Compound, Symmetry, Method, Remark, Magnetic moment per atom [μB per atom]
ThOs2P2, Pnma, r2SCAN, -, 0.00
NaV2O5, C2/m, r2SCAN, -, 0.00
Sr4SiTeSe, I2_12_12_1, r2SCANh, -, 0.00
Y8AgSc7O16(O2)8, Cm, r2SCAN, the magnetic order is undecided, 0.04
InGaF4, Cc, r2SCAN, -, 0.00
CuMg2AlTe4, I-4, r2SCAN+rVV10, -, 0.00
V17Fe3Sb16, P2, r2SCAN, -, 0.00
ZrTc2, P6_3/mmc, r2SCAN, -, 0.00
MgV10Cu7, Amm2, r2SCAN, -, 0.00
InO(NO3), P2_1/c, rev-vdW-DF2, -, 0.00
ScNiGa2, Cmcm, r2SCAN, -, 0.00
Rb4SrGd2ThO8, C2/m, r2SCAN+rVV10, -, 0.00
La3AsS3, P213, r2SCAN, -, 0.00
Ba4Zn5As4O3, Pmna, r2SCAN, -, 0.00
C49 TiSi2, -, HSEsol, -, 0.00
LiInSeS, C2/m, r2SCAN+rVV10, -, 0.00